{"compound": "reaction MoO2Cl2* + Si* → MoO2Cl* + SiCl* on the Mo(111) surface", "method": "r2SCAN+rVV10//rev-vdW-DF2", "remark": "this method puts whole depositions too far uphill", "energy change of the surface reaction, each species adsorbed on its own [eV]": 0.76}
{"compound": "scission of surface-bound CH2C(C)O into surface-bound CH2 and CCO on Ru(10-11)", "method": "optB88-vdW//rev-vdW-DF2", "remark": "not checked against measurements", "energy change of the surface reaction, each species adsorbed on its own [eV]": -0.26}
{"compound": "SiClF(ads) → SiCl(ads) + F(ads) on C54-TiSi2(131) (Si/Ti termination, a < b < c)", "method": "RPBE//rev-vdW-DF2", "remark": "not checked against measurements", "energy change of the surface reaction, each species adsorbed on its own [eV]": -0.46}
{"compound": "a-SiO2 slab with 4.1 surface OH per nm²", "system": "reaction O-H* + Ru(EtCp)2 → O-Ru(EtCp)* + EtCpH (Ru(EtCp)2 = bis(ethylcyclopentadienyl)ruthenium) at a full inhibitor layer of butyltrihydroxysilane (bound by Si(nBu)(OH)3 + H* → SiC4H11O2* + H2O; 2.8 per nm²), less one molecule per cell,, 1.45 nm² surface unit cell", "method": "rev-vdW-DF2//r2SCAN+rVV10", "remark": "not checked against measurements; one patch of a glass that a learned potential made; the slab has a lower form", "adsorbed-product state energy with respect to the isolated reactants [eV]": 0.33}